1. PdHg(110) (P4/mmm) grown on CdS(110) (F-43m): r²SCAN+rVV10 (remark: this method failed a lab check: work of separation) ideal work of separation 0.79 J m-2